DFT results

Formula & Symmetry & Case & Method & Remark & Result \\
\hline
AgPSe & Pnma, no. 62 & - & GGA-PBEsol & doubtful: the average over energy may be far from the value at the Fermi level itself, and can even change the other way & density of states within about 0.4 eV of the Fermi level 0.163 states/eV per atom \\
Mo3MnIn2C2 & P3m1 & - & r2SCAN meta-GGA & - & density of states within about 0.4 eV of the Fermi level 0.540 states/eV per atom; spin polarisation near the Fermi level -19.21 %; largest spin moment on one atom 2.497 μB \\
Rh$_{3}$Ir & P6$_{3}$/mmc, no. 194 & - & GGA-PBEsol & - & density of states within about 0.4 eV of the Fermi level 1.528 states/eV per atom \\
MnNiAl$_{2}$ & P4/mmm, no. 123 & - & DFT-LDA & - & density of states within about 0.4 eV of the Fermi level 0.556 states/eV per atom; spin polarisation near the Fermi level -32.49 %; largest spin moment on one atom 1.886 μB \\
MoPt2Pd2 & C2/m & - & r2SCAN meta-GGA & - & density of states within about 0.4 eV of the Fermi level 0.773 states/eV per atom \\
AsTe & Fm-3m, no. 225 & - & HSE06 hybrid DFT & - & density of states within about 0.4 eV of the Fermi level 0.444 states/eV per atom \\
WIr$_{2}$ & C2/m, no. 12 & - & HSE06 hybrid DFT & - & density of states within about 0.4 eV of the Fermi level 0.639 states/eV per atom \\
AlAg & P-3m1, no. 164 & superlattice with 4/4 periodicity & HSE06 hybrid DFT & - & density of states within about 0.4 eV of the Fermi level 0.279 states/eV per atom \\